Computed values

Ta4NbMo7 (space group I4/mmm) / DFT-PBEsol (remark: doubtful) / ΔE$_{mix}$ vs. P4/mmm TaMo$_{2}$ and P4/mmm TaNb$_{2}$ -33.80 meV per atom